First-principles data

formula	space group	system	theory	remark	surface energy σ [J m-2]
Bi2(CN2)3	R-3c	(02-21) surface	DFT-r2SCAN	perhaps lowered by a distortion	0.27